DFT results

According to PET-OMAD-S (machine-learned potential), Ni6MgAlC2 (space group P4/mmm, tetragonal) has a volume of 10.6 Å^3/atom. At the HSE06@PBE level, Mg2Cd2Te3Se (space group C2) (-1% biaxial strain in the (001) plane) shows a calculated bandgap energy of 2.20 eV. At the LDA+SOC level, SiGa (space group P63/mmc) shows a calculated bandgap energy of 0.00 eV. According to PBE+D3(BJ), Mo2Re2S5Se3 (space group Cm, monoclinic) (+2.4% (100) biaxial strain) has a cell parameter a of 25.00 angstrom, a unit-cell edge length b of 3.232 angstrom, a lattice constant c of 5.630 angstrom, a D_calc of 7.194 g/cm3, an average distance from each atom to its closest neighbor of 2.429 angstrom and a minimum first-shell distance around Se of 2.510 angstrom.